Calculated properties

Calculations on Tl3InSb2Se6 (space group #12) with r2SCAN+rVV10 yield a calculated E_gap of 0.73 eV.
With r²SCAN, we obtain for Ba3Cu4Al2 (space group #12) an average net Bader charge per Ba atom of 1.12 e, an average net Bader charge per Cu atom of -1.17 e and an average net Bader charge per Al atom of 0.65 e.
Calculations on LaNi3PtB (space group P6/mmm) with r²SCAN yield an average net Bader charge per La atom of 1.49 e, an average net Bader charge per Ni atom of -0.10 e, an average net Bader charge per Pt atom of -0.84 e and an average net Bader charge per B atom of -0.34 e.
With r2SCAN+rVV10, we obtain for tetragonal BiOI (space group P4/nmm) a conduction-band effective mass of 0.31 m₀.
With r2SCAN+rVV10, we obtain for ordered GaSb0.75As0.25 (space group #215) a cell volume per atom of 26.9 Å³/atom.
With r2SCAN+rVV10, we obtain for Rb4Ce3DyS8 (space group #166) a minimum Dy–S interatomic distance of 2.79 Å, a minimum Ce–S interatomic distance of 2.86 Å and a minimum Rb–S interatomic distance of 3.32 Å.
Calculations on LiPbPuO5 (space group #15) with r2SCAN+U yield a number of electrons in occupied 6s states per Pb atom of 1.8, a VBM-referenced center of mass of the occupied Pb 6s partial DOS of -5.01 eV, a number of electrons in occupied 6p states per Pb atom of 0.8, a VBM-referenced center of mass of the occupied Pb 6p partial DOS of -2.78 eV, a number of electrons in occupied 6d states per Pu atom of 1.7 and a VBM-referenced center of mass of the occupied Pu 6d partial DOS of -3.54 eV.
With r2SCAN+rVV10 shifted to the HSE06 gap, we obtain for C3H4BrN3O3Pb (space group Pna21) a refractive index for 589 nm light polarised parallel to the a-axis of 1.87, a refractive index nb at 589 nm of 1.89 and a RI at 589 nm (along c) of 1.96.
Calculations on FeOF (space group #14) with r²SCAN yield a magnetic transition temperature from mean-field theory (MFT) of 1150 K, a paramagnetic Curie temperature θp of -1340 K, a bandwidth of spin-wave excitations of 133 meV and a maximum magnon velocity v_max of 40 km s⁻¹.
Calculations on Ba3Fe3Se7 (space group P63mc) with r2SCAN+rVV10 yield a number of electrons in occupied 5p states per Ba atom of 6.0, a VBM-referenced center of mass of the occupied Ba 5p partial DOS of -12.58 eV, a number of electrons in occupied 3d states per Fe atom of 6.3, a VBM-referenced center of mass of the occupied Fe 3d partial DOS of -3.44 eV, a number of electrons in occupied 4p states per Se atom of 5.0 and a VBM-referenced center of mass of the occupied Se 4p partial DOS of -2.12 eV.
Calculations on LiBa4Pu3O12 (space group C2/m) with r2SCAN+U yield a magnetization M of 0.15 μB per atom.
With r²SCAN, we obtain for Pd3Sn2Se2 (space group #166) a reflectance dip wavelength of 470 nm and a reflectivity at the dip of 48 %.
With r²SCAN, we obtain for Rb2PaMoO6 (space group I4/mmm) a minimum Mo–O interatomic distance of 1.88 Å, a minimum Pa–O interatomic distance of 2.13 Å and a minimum Rb–O interatomic distance of 2.97 Å.
Calculations on KCaHF2 (space group #123) with r²SCAN yield an electron effective mass for density of states calculations of 1.5 m₀, a Nc at 300 K of 4.4e+19 cm^-3, an energy separation to the next conduction band of 1.75 eV, an effective mass of a hole (m*h) of 1.4 m₀, a hole DOS effective mass of 3.5 m₀ and a valence band effective density of states Nv at 300 K of 1.7e+20 cm^-3.
With r2SCAN+rVV10, we obtain for TlYOSe (space group P4/nmm) a formation enthalpy of -2.28 eV per atom.
Calculations on Sc2NiCuC (space group P4/mmm) with r²SCAN yield an unscreened free-carrier plasma energy ħω_p of 4.46 eV, a lowest principal unscreened plasma frequency of 4.10 eV, a ħω of the lowest plasmon of 14.28 eV, a solar absorptivity of the opaque material of 48 %, a light transmittance τv of a 10 nm layer of 32 % and a width of the photon-energy range with hyperbolic dispersion of 0.00 eV.